Simulation summary

At the r2SCAN+rVV10 level, Cs3Eu4Cl12 [Im-3] shows a Cs 5p electron count per atom (filled states) of 6.0, a centroid of the occupied Cs 5p PDOS (E_F = 0) of -9.01 eV, a Eu 5d electron count per atom (filled states) of 1.3, a Eu 4f electron count per atom (filled states) of 6.7, a centroid of the occupied Eu 4f PDOS (E_F = 0) of -0.36 eV and a Cl 3p electron count per atom (filled states) of 5.5.

According to r²SCAN, Ba2PbSi2O6(SO4) [Pnma] has a Ba 5p electron count per atom (filled states) of 6.0, a centre of gravity of the occupied Ba 5p states with respect to the top of the valence band of -10.55 eV, a Pb 6s electron count per atom (filled states) of 1.7, a centre of gravity of the occupied Pb 6s states with respect to the top of the valence band of -5.00 eV, a Pb 6p electron count per atom (filled states) of 1.0 and a centre of gravity of the occupied Pb 6p states with respect to the top of the valence band of -2.47 eV.

At the r²SCAN level, La2Cu2Al [Immm] shows an Al 3p electron count per atom (filled states) of 2.5 and a centroid of the occupied Al 3p PDOS (E_F = 0) of -1.98 eV.

At the r²SCAN level, Ti2NbC2 [C2/c] shows a Ti 3d electron count per atom (filled states) of 2.8, a centroid of the occupied Ti 3d PDOS (E_F = 0) of -2.39 eV, a Nb 4d electron count per atom (filled states) of 4.0, a C 2p electron count per atom (filled states) of 3.3 and a centroid of the occupied C 2p PDOS (E_F = 0) of -3.72 eV.

At the r²SCAN level, Ca2Ag2In [Immm] shows an Ag 4d electron count per atom (filled states) of 9.9, a centroid of the occupied Ag 4d PDOS (E_F = 0) of -5.10 eV, an In 5s electron count per atom (filled states) of 1.6, a centroid of the occupied In 5s PDOS (E_F = 0) of -5.48 eV, an In 5p electron count per atom (filled states) of 3.4 and a centroid of the occupied In 5p PDOS (E_F = 0) of -1.66 eV.

At the r²SCAN level, Ba2Zn2B6O13 [P-1] shows an O 2p electron count per atom (filled states) of 5.0 and a centre of gravity of the occupied O 2p states with respect to the top of the valence band of -3.04 eV.

According to r²SCAN, La2Ni3Si [Fmmm] has a Si 3p electron count per atom (filled states) of 3.0 and a centroid of the occupied Si 3p PDOS (E_F = 0) of -2.72 eV.

At the r2SCAN+U level, BaGa3Cr9O19 [P6_3mc] shows a Cr 3d electron count per atom (filled states) of 4.1, a centre of gravity of the occupied Cr 3d states with respect to the top of the valence band of -2.74 eV, an O 2p electron count per atom (filled states) of 5.0 and a centre of gravity of the occupied O 2p states with respect to the top of the valence band of -4.16 eV.